Relaxed structures from a DFT study of PF2 adsorbed on Al/Ru-terminated RuAl(110)

They can include metastable forms and reference structures, such as a clean host or a free molecule. Learned potentials proposed many of the starting structures, and made any amorphous part.

A slab (Al32F2PRu32), relaxed in rev-vdW-DF2 with the first 32 atoms held:
67
Lattice="10.3674 0 0 -3.4558 9.7744 0 0 0 22.5" pbc="T T F"
Ru 0.864 1.222 6
Al 3.456 1.222 6
Ru 6.048 1.222 6
Al 8.639 1.222 6
Al 0 3.665 6
Ru 2.592 3.665 6
Al 5.184 3.665 6
Ru 7.776 3.665 6
Ru -0.864 6.109 6
Al 1.728 6.109 6
Ru 4.32 6.109 6
Al 6.912 6.109 6
Al -1.728 8.553 6
Ru 0.864 8.553 6
Al 3.456 8.553 6
Ru 6.048 8.553 6
Al 0 0 8.116
Ru 2.592 0 8.116
Al 5.184 0 8.116
Ru 7.776 0 8.116
Ru -0.864 2.444 8.116
Al 1.728 2.444 8.116
Ru 4.32 2.444 8.116
Al 6.912 2.444 8.116
Al -1.728 4.887 8.116
Ru 0.864 4.887 8.116
Al 3.456 4.887 8.116
Ru 6.048 4.887 8.116
Ru -2.592 7.331 8.116
Al 0 7.331 8.116
Ru 2.592 7.331 8.116
Al 5.184 7.331 8.116
Ru 0.865 1.223 10.214
Al 3.457 1.221 10.216
Ru 6.048 1.22 10.214
Al 8.64 1.222 10.221
Al -0.007 3.656 10.172
Ru 2.59 3.666 10.214
Al 5.191 3.66 10.202
Ru 7.776 3.667 10.214
Ru -0.863 6.107 10.214
Ru 4.317 6.111 10.214
Al 6.911 6.109 10.216
Al -1.736 8.558 10.202
Ru 0.866 8.551 10.214
Al 3.462 8.562 10.172
Ru 6.046 8.552 10.214
Al 1.727 6.108 10.27
Ru 2.556 0.002 12.294
Al 10.313 0.039 12.349
Ru 4.356 2.44 12.294
Al 6.967 2.406 12.349
Ru -0.819 2.507 12.294
Al 3.487 4.864 12.28
Ru 6.061 4.854 12.294
Al -0.033 7.352 12.28
Ru 7.76 7.364 12.294
Ru 4.277 9.713 12.291
Al 5.144 0 12.365
Al 1.769 2.442 12.365
Ru 0.848 4.864 12.425
Al 8.625 4.925 12.365
Ru 2.605 7.35 12.425
Al 5.197 7.294 12.366
P 1.726 6.106 14.077
F 2.687 5.427 15.185
F 0.768 6.785 15.186

A slab (Al32F2PRu32), relaxed in rev-vdW-DF2 with the first 32 atoms held:
67
Lattice="10.3674 0 0 -3.4558 9.7744 0 0 0 22.5" pbc="T T F"
Ru 0.864 1.222 6
Al 3.456 1.222 6
Ru 6.048 1.222 6
Al 8.639 1.222 6
Al 0 3.665 6
Ru 2.592 3.665 6
Al 5.184 3.665 6
Ru 7.776 3.665 6
Ru -0.864 6.109 6
Al 1.728 6.109 6
Ru 4.32 6.109 6
Al 6.912 6.109 6
Al -1.728 8.553 6
Ru 0.864 8.553 6
Al 3.456 8.553 6
Ru 6.048 8.553 6
Al 0 0 8.116
Ru 2.592 0 8.116
Al 5.184 0 8.116
Ru 7.776 0 8.116
Ru -0.864 2.444 8.116
Al 1.728 2.444 8.116
Ru 4.32 2.444 8.116
Al 6.912 2.444 8.116
Al -1.728 4.887 8.116
Ru 0.864 4.887 8.116
Al 3.456 4.887 8.116
Ru 6.048 4.887 8.116
Ru -2.592 7.331 8.116
Al 0 7.331 8.116
Ru 2.592 7.331 8.116
Al 5.184 7.331 8.116
Ru 0.872 1.207 10.2
Al 3.462 1.232 10.224
Ru 6.052 1.219 10.237
Al 8.647 1.24 10.213
Al -0.009 3.647 10.213
Ru 2.586 3.669 10.238
Al 5.176 3.656 10.224
Ru 7.767 3.68 10.201
Ru -0.85 6.099 10.208
Al 1.742 6.123 10.213
Ru 4.337 6.106 10.2
Al 6.923 6.125 10.213
Al -1.739 8.537 10.213
Al 3.442 8.54 10.213
Ru 0.847 8.556 10.201
Ru 6.034 8.563 10.208
Al 0.001 0.003 12.339
Ru -0.863 2.443 12.319
Al 1.713 2.425 12.316
Al 6.928 2.458 12.317
Al -1.726 4.885 12.338
Ru 0.852 4.896 12.286
Al 3.468 4.908 12.316
Ru 6.07 4.916 12.289
Ru -2.591 7.331 12.31
Al 0.004 7.329 12.338
Ru 2.593 7.331 12.319
Al 5.182 7.329 12.339
Ru -0.884 9.743 12.289
Al 1.72 9.755 12.317
Ru 4.335 9.764 12.287
Ru 4.322 2.442 12.48
P 4.33 2.436 14.554
F 3.672 1.472 15.642
F 5.019 3.378 15.642
